crystal  theory  d(Ta–N) at the transition state for the bond being cleaved [Å]  transition-state imaginary-mode wavenumber with immobile slab atoms, sign dropped [cm^-1]  q_Bader(ads) at the TS [e]  ZPE correction to the forward barrier [eV]
the reaction Ta((CH3)3CN)(N(CH3)2)3(NH3)* → Ta((CH3)3CN)(N(CH3)2)3* + NH3* on N-terminated ε-TaN(10-11)  rev-vdW-DF2  3.24  146  -0.17  -0.05